At the SevenNet-l3i5 (machine-learned potential) level, CoNi2B3 (Amm2) (+1% biaxial strain in the (001) plane) shows a strain-induced change in total energy of 1.472 meV per atom and a direction-averaged in-plane stress σ_ip (positive for tension) of 2.917 GPa.

At the PBE level, Ca4PBiO (I4mm) (+1% biaxial strain in the (100) plane, other dimensions held) shows a strain-induced change in total energy of 1.752 meV per atom and a direction-averaged in-plane stress σ_ip (positive for tension) of 1.104 GPa.

At the MACE-MPA-0 (machine-learned potential) level, Fe9PtPd2 (P4/mmm) (+1% biaxial strain in the (001) plane, other dimensions held) shows a strain-induced change in total energy of 2.417 meV per atom and a direction-averaged in-plane stress σ_ip (positive for tension) of 2.949 GPa.

According to PBEsol, Co4SiGe3 (R3) (+3% biaxial strain in (0001), no Poisson relaxation) has a strain-induced change in total energy of 27.55 meV per atom and a direction-averaged in-plane stress σ_ip (positive for tension) of 11.64 GPa.

At the r²SCAN+rVV10 level, AgInAsCl (P3m1) (+1% biaxial strain in the (0001) plane) shows a strain-induced change in total energy of 1.293 meV per atom and a direction-averaged in-plane stress σ_ip (positive for tension) of 0.804 GPa.

According to MACE-MPA-0 (machine-learned potential), CoPtNi6Si4 (Pm) (+1.6% [010] uniaxial strain) has a strain-induced change in total energy of 1.806 meV per atom and an applied uniaxial stress (σ > 0 for tension) of 3.198 GPa.

According to PET-OMat-S (machine-learned potential), Ni3Cu3Sn2 (Pm) ((001) biaxial strain, ε = -1.5%) has a strain-induced change in total energy of 3.752 meV per atom and a direction-averaged in-plane stress σ_ip (positive for tension) of -2.871 GPa.

At the SevenNet-l3i5 (machine-learned potential) level, In2Ga2AlSb5 (Imm2) ((001) biaxial strain, ε = -3%) shows a strain-induced change in total energy of 9.322 meV per atom and a direction-averaged in-plane stress σ_ip (positive for tension) of -1.552 GPa.

According to PET-OMAD-S (machine-learned potential), wurtzite ZnO (P63mc) (+3% biaxial strain in (11-20), no Poisson relaxation) has a strain-induced change in total energy of 19.57 meV per atom and a direction-averaged in-plane stress σ_ip (positive for tension) of 8.391 GPa.

According to LDA, a sheet of Bi2Sb2Te3Se3 (-0.8% biaxial strain in its plane) has a strain-induced change in total energy of 1.012 meV per atom and an average in-plane stress σ_2D (+ tensile, − compressive) of -0.694 N/m.

According to PBE, ZrGeSi4N8 (Pm) ((001) biaxial strain, ε = -2.4%) has a strain-induced change in total energy of 15.03 meV per atom and a direction-averaged in-plane stress σ_ip (positive for tension) of -8.469 GPa.

According to PET-OMat-S+D3(BJ) (machine-learned potential), delafossite CuInO2 (R-3m) ((0001) biaxial strain, ε = -1%) has a strain-induced change in total energy of 1.581 meV per atom and a direction-averaged in-plane stress σ_ip (positive for tension) of -1.854 GPa.

At the PBEsol level, GaIn3N4 (P3m1) (+5.4% shear strain between [11-20] and [0001]) shows a strain-induced change in total energy of 6.733 meV per atom and a shear stress τ of 2.764 GPa.

According to LDA, Ge3Si (R3m) ((0001) biaxial strain, ε = -2.25%) has a strain-induced change in total energy of 13.86 meV per atom and a direction-averaged in-plane stress σ_ip (positive for tension) of -4.691 GPa.

At the PET-MAD-S 1.6 (machine-learned potential) level, Cd5S3Se2 (R3m) ((11-20) biaxial strain, ε = -1%) shows a strain-induced change in total energy of 1.228 meV per atom and a direction-averaged in-plane stress σ_ip (positive for tension) of -0.717 GPa.

According to PBEsol, Tl2Ga2SeTe3 (Fmm2) ((100) biaxial strain, ε = +1%) has a strain-induced change in total energy of 0.825 meV per atom and a direction-averaged in-plane stress σ_ip (positive for tension) of 0.521 GPa.

According to EAM (force field), Fe2Ni3 (P-3m1) ((0001) biaxial strain, ε = -3%) has a strain-induced change in total energy of 26.55 meV per atom and a direction-averaged in-plane stress σ_ip (positive for tension) of -13.96 GPa.

According to MACE-MPA-0 (machine-learned potential), MoGeSi (P4/mmm) ((001) biaxial strain, ε = -0.75%) has a strain-induced change in total energy of 2.379 meV per atom and a direction-averaged in-plane stress σ_ip (positive for tension) of -3.565 GPa.

According to SevenNet-l3i5 (machine-learned potential), MgZnF4 (Cmmm) (+1.5% shear strain between [010] and [001]) has a strain-induced change in total energy of 0.348 meV per atom and a shear stress τ of 0.632 GPa.

At the PBE+D3(BJ) level, HfSnS4 (P-3m1) ((0001) biaxial strain, ε = +1.2%) shows a strain-induced change in total energy of 3.097 meV per atom and a direction-averaged in-plane stress σ_ip (positive for tension) of 1.834 GPa.

According to PBE, BaSrTi2O6 (Amm2) (+1.5% [010] uniaxial strain) has a strain-induced change in total energy of 1.573 meV per atom and an applied uniaxial stress (σ > 0 for tension) of 2.654 GPa.

According to PBE, Al2PAs (P-4m2) (-1% [110] uniaxial strain) has a strain-induced change in total energy of 0.558 meV per atom and an applied uniaxial stress (σ > 0 for tension) of -0.771 GPa.

According to MACE-MPA-0 (machine-learned potential), CuPt-ordered Ga2AsSb (R3m) (-3% uniaxial strain along [0001]) has a strain-induced change in total energy of 7.094 meV per atom and an applied uniaxial stress (σ > 0 for tension) of -2.837 GPa.

According to PBEsol, Pd3IrPt2Ge3 (Pm) (+3% biaxial strain in (010), no Poisson relaxation) (remark: doubtful) has a strain-induced change in total energy of 33.27 meV per atom.

According to MACE-MPA-0 (machine-learned potential), Al2GaBAs4 (P-42m) ((001) biaxial strain, ε = +2.4%) has a strain-induced change in total energy of 7.609 meV per atom and a direction-averaged in-plane stress σ_ip (positive for tension) of 2.386 GPa.

At the SevenNet-0 (machine-learned potential) level, a 2D sheet of WReS4 (uniaxially strained in-plane by +2%, normal to a shortest lattice vector, remaining dimensions unchanged) shows a strain-induced change in total energy of 3.293 meV per atom and a uniaxial stress as force per unit width (positive for tension) of 1.793 N/m.

According to PET-OMat-S (machine-learned potential), FeCo2Ni (C2/m) (-1.5% [010] uniaxial strain) has a strain-induced change in total energy of 1.753 meV per atom and an applied uniaxial stress (σ > 0 for tension) of -3.491 GPa.

According to PBE+D3, rutile ZnF2 (+3% [001] uniaxial strain) has a strain-induced change in total energy of 3.554 meV per atom and an applied uniaxial stress (σ > 0 for tension) of 3.158 GPa.

At the WC level, Ba2BiTaO6 (C2/m) ((100) biaxial strain, ε = -0.5%) shows a strain-induced change in total energy of 0.721 meV per atom and a direction-averaged in-plane stress σ_ip (positive for tension) of -1.487 GPa.

At the PET-OMAD-S (machine-learned potential) level, In2ScAlN4 (Pm) ((100) biaxial strain, ε = +2%) shows a strain-induced change in total energy of 9.411 meV per atom and a direction-averaged in-plane stress σ_ip (positive for tension) of 5.311 GPa.

At the PBE+D3 level, RbNaHI (P4mm) (+2% [001] uniaxial strain) shows a strain-induced change in total energy of 0.972 meV per atom and an applied uniaxial stress (σ > 0 for tension) of 0.457 GPa.

According to MACE-MPA-0 (machine-learned potential), MoSi2C3 (Imm2) (-1.5% [100] uniaxial strain) has a strain-induced change in total energy of 2.253 meV per atom and an applied uniaxial stress (σ > 0 for tension) of -4.214 GPa.